Formula & Case & Theory & Result \\
\hline
orthorhombic iron diselenide & at 6 GPa & DFT (PBEsol) & longest Fe–X distance (X = first-shell neighbor) 2.316 Å; change in cell volume -3.854 % \\
marcasite iron disulfide & - & DFT (PBEsol) & longest Fe–X distance (X = first-shell neighbor) 2.212 Å \\